First-principles data

Cr7MnSi16 [P4/mmm, tetragonal]; r²SCAN; total magnetic moment per atom: 0.00 μB/atom
HgBeSe2 [P3_121, trigonal]; r²SCAN+rVV10; formation energy from the elements: -0.47 eV per atom
CrGe (chromium monogermanide) [P2_13, cubic]; r²SCAN; crystallographic density Dx: 7.06 g/cc; energy above the convex hull of competing phases: 69 meV per atom; E_coh: 3.62 eV per atom; Fermi-level density of states: 0.36 per eV per atom
CuCo3O4 [C2/m, monoclinic]; r²SCAN+U; formation energy from the elements: -1.09 eV per atom